First-principles data

r²SCAN+rVV10 predicts that a LaB2N3(10-10) slab (P6/mmm) has an ionization energy (IE) calculated with a semilocal XC functional of 4.73 eV and an electron affinity Eea calculated with a semilocal XC functional of 4.55 eV.

r²SCAN+rVV10 gives a Mg2GeSe4(100) slab (I-4) an ionization energy (IE) calculated with a semilocal XC functional of 7.44 eV and an electron affinity Eea calculated with a semilocal XC functional of 5.34 eV.

r²SCAN+rVV10 predicts that a BaCdI4(100) slab (C2/c) has an ionization energy (IE) calculated with a semilocal XC functional of 6.36 eV and an electron affinity Eea calculated with a semilocal XC functional of 3.19 eV.

r²SCAN+rVV10 predicts that the (010) surface of ReO3Br (Pmn21) has an ionization energy (IE) calculated with a semilocal XC functional of 7.79 eV and an electron affinity Eea calculated with a semilocal XC functional of 6.44 eV.

r²SCAN+rVV10 predicts that a SnS2(111) slab (Fd-3m) has an ionization energy (IE) calculated with a semilocal XC functional of 6.40 eV and an electron affinity Eea calculated with a semilocal XC functional of 4.94 eV. In the lab, SnS2 (P-3m1) shows an ionisation energy of 6.44 eV (single crystal, 300 K, slight surface contamination, possible band bending, XPS) and an electron affinity of 4.16 eV (single crystal, 300 K, slight surface contamination, possible band bending, XPS and IPES).

r²SCAN+rVV10 gives the (10-1) surface of PbSnP2S6 (P21) an ionization energy (IE) calculated with a semilocal XC functional of 5.69 eV and an electron affinity Eea calculated with a semilocal XC functional of 3.68 eV.

r²SCAN+rVV10 predicts that the (100) surface of TlCdGaS4 (I-4) has an ionization energy (IE) calculated with a semilocal XC functional of 7.25 eV and an electron affinity Eea calculated with a semilocal XC functional of 5.67 eV.

r²SCAN+rVV10 gives a Hg2SiO4(001) slab (Fddd) an ionization energy (IE) calculated with a semilocal XC functional of 7.16 eV and an electron affinity Eea calculated with a semilocal XC functional of 5.33 eV.

r²SCAN+rVV10 predicts that a TiS2Cl2(001) slab (C2/m) has an ionization energy (IE) calculated with a semilocal XC functional of 6.24 eV and an electron affinity Eea calculated with a semilocal XC functional of 5.20 eV.

r²SCAN+rVV10 gives the (001) surface of CdGa2S4 (P-4m2) an ionization energy (IE) calculated with a semilocal XC functional of 6.52 eV and an electron affinity Eea calculated with a semilocal XC functional of 5.41 eV.

r²SCAN+rVV10 predicts that a ZnAl2Te4(001) slab (I-42m) has an ionization energy (IE) calculated with a semilocal XC functional of 5.18 eV and an electron affinity Eea calculated with a semilocal XC functional of 3.46 eV.

r²SCAN+rVV10 predicts that a LiGaO2(110) slab (Pmc2_1) has an ionization energy (IE) calculated with a semilocal XC functional of 7.05 eV and an electron affinity Eea calculated with a semilocal XC functional of 3.27 eV.

r²SCAN+rVV10 gives the (001) surface of HfS2Cl2 (P-1) an ionization energy (IE) calculated with a semilocal XC functional of 6.27 eV and an electron affinity Eea calculated with a semilocal XC functional of 4.31 eV.

r²SCAN+rVV10 predicts that an InSbO4(110) slab (P-42_1m) (against: Si) has an ionization energy (IE) calculated with a semilocal XC functional of 8.06 eV and an electron affinity Eea calculated with a semilocal XC functional of 6.53 eV.

r²SCAN+rVV10 predicts that a spinel ZnAl2Se4(111) slab (atoms: as cut) has an ionization energy (IE) calculated with a semilocal XC functional of 5.33 eV and an electron affinity Eea calculated with a semilocal XC functional of 3.26 eV.

r²SCAN+rVV10 predicts that an YBi2O4I(001) slab (P4/mmm) has an ionization energy (IE) calculated with a semilocal XC functional of 6.88 eV and an electron affinity Eea calculated with a semilocal XC functional of 5.03 eV.

r²SCAN+rVV10 predicts that a KLi2Bi(100) slab (Fm-3m) has an ionization energy (IE) calculated with a semilocal XC functional of 2.28 eV and an electron affinity Eea calculated with a semilocal XC functional of 0.58 eV.

r²SCAN+rVV10 gives a HgAl2Te4(001) slab (I-42m) an ionization energy (IE) calculated with a semilocal XC functional of 4.98 eV and an electron affinity Eea calculated with a semilocal XC functional of 3.66 eV.

r²SCAN+rVV10 gives the (100) surface of BeInGaTe4 (I-4) (against: TiO2) an ionization energy (IE) calculated with a semilocal XC functional of 5.66 eV and an electron affinity Eea calculated with a semilocal XC functional of 4.44 eV.

r2SCAN predicts that a Bi7CdO6Cl11(001) slab (P-1) has an ionization energy (IE) calculated with a semilocal XC functional of 7.75 eV and an electron affinity Eea calculated with a semilocal XC functional of 5.70 eV.

r²SCAN+rVV10 gives a LiBiO3(001) slab (C2/m) an ionization energy (IE) calculated with a semilocal XC functional of 7.20 eV and an electron affinity Eea calculated with a semilocal XC functional of 5.70 eV.

r²SCAN+rVV10 gives the (010) surface of CuAlSe2 (Pmc21) an ionization energy (IE) calculated with a semilocal XC functional of 4.89 eV and an electron affinity Eea calculated with a semilocal XC functional of 3.41 eV.

r²SCAN+rVV10 gives a SrS3(101) slab (P-42_1m) an ionization energy (IE) calculated with a semilocal XC functional of 4.97 eV and an electron affinity Eea calculated with a semilocal XC functional of 3.14 eV.

r²SCAN+rVV10 gives a ZrCl2(0001) slab (R-3m) an ionization energy (IE) calculated with a semilocal XC functional of 4.11 eV and an electron affinity Eea calculated with a semilocal XC functional of 3.12 eV.